Computed values

At the DFT-PBEsol level, monoclinic InGa3As2Sb2 [Pm, monoclinic] shows a bulk modulus B of 56 GPa.